## Ti2WZn in P4/mmm
r2SCAN meta-GGA results
plasma frequency: 4.39 eV
rms Fermi velocity: 3.73 ×10⁵ m/s
resistivity times mean free path: 9.97 ×10⁻¹⁶ Ω m²
lowest plasma frequency: 3.63 eV
highest plasma frequency: 4.73 eV
resistivity times mean free path along best axis: 8.59 ×10⁻¹⁶ Ω m²

## Y2HfPt4Ga3 in P-4m2
r2SCAN meta-GGA results
plasma frequency: 3.11 eV
rms Fermi velocity: 3.32 ×10⁵ m/s
resistivity times mean free path: 18.8 ×10⁻¹⁶ Ω m²
lowest plasma frequency: 2.04 eV
highest plasma frequency: 3.52 eV
resistivity times mean free path along best axis: 14.8 ×10⁻¹⁶ Ω m²